DFT results

FeCoP2 in Pmn21, 57Fe Mössbauer effect
functional: r²SCAN
Fe Mössbauer shift δ (w.r.t. alpha-Fe): 0.22 mm/s
iron quadrupole splitting Δ: 0.32 mm/s
zz component of the Fe electric-field-gradient tensor in its principal axis system: 1.70 ×10²¹ V/m²
Fe quadrupolar asymmetry parameter η_Q: 0.89